Calculated properties

compound & symmetry & system & functional & result & measured \\
\hline
Co1 Ni5 Pd3 Pt1 & Pm, no. 6 & - & SevenNet-l3i5 (machine-learned potential) & average volume per atom 13 A^3/atom & - \\
MgZrO3 & P4mm & - & r2SCAN & formation energy from the elements -3.1 eV atom⁻¹ & - \\
Al3 Co4 Si1 & P4/mmm, no. 123 & pressurized to 10 GPa & PBEsol+DMFT & calculated electronic band gap 0.0 eV & - \\
O2 Ti1 & P63/mmc, no. 194 & - & optB88-vdW & calculated minimum vertical band gap 3.308 eV & O2 Ti1 (anatase, I41/amd): smallest direct gap = 3.5 eV \\